Calculated properties

Compound	System	Method	Remark	Result
a-Al₂SiO₅	reaction Si-O + HCl → Si-Cl + H-O of one molecule with one Si-O bond, lowest found in a search over such bonds	r2SCAN+rVV10	barely checked against measurements; a learned potential made the glass; probably about 0.2 eV too low, to judge by coupled cluster on molecules; the search is unsure in glasses with a metal; the molecule may have easier ways to react; the attacked bond doesn't fully break; includes a lasting rearrangement of the glass	energy of the activated complex relative to the free gas and the bare glass 0.87 eV
Si₄O₅N₂ layer on the (001) surface of silicon	Si atom (bonded to 1 O at 1.62 Å, 2 N at 1.70 to 1.78 Å and 1 Cl at 2.07 Å; bonded to the added Cl; 4.1 Å into the amorphous Si4O5N2 from the interface) at a Si dangling bond (backed by two N and one O) with added Cl (charge 0; 4.2 Å into the amorphous Si4O5N2 from the interface) in a stack	r2SCAN ΔSCF on HSE06 geometries	atoms' shifts narrowly missed their lab check; one small model of the interface; the frozen core made Si's shifts 12% too large in test molecules	Si 2p core-level shift (CLS) referenced to the same atom in the defect-free cell 0.86 eV
the gas-phase dissociation SiCl2(OSiMe3) → SiCl2 + OSiMe3	-	CCSD(T)//ωB97X-D3(BJ)	not checked against measurements	energy required to break the bond at T = 0 K 3.94 eV
gaseous AlC19H38N3O, the monomer of Al2(C17H32N3)2(OMe)2(Me)2 (C17H32N3 has SMILES CCN(CC)C(=NC1CCCCC1)[N-]C1CCCCC1)	from the crystal with space group C2/c, 2 formula units per primitive cell	rev-vdW-DF2	-	μ 5.77 D; lowest harmonic vibrational frequency 18 cm-1